At the AM05 level, Mg₂ZnCdPt₂O₈ in #44 shows a theoretical band gap of 0.96 eV.
At the evGW@r²SCAN level, Li₂HgSnSeTe₃ in #8 (+0.8% uniaxial strain along [010]) shows a theoretical band gap of 1.58 eV.
At the LC-ωPBE level, AlBP₂ in #156 shows a theoretical band gap of 5.69 eV.
At the HSE06 hybrid DFT level, Ba₄P₂S in #64 shows a theoretical band gap of 1.25 eV.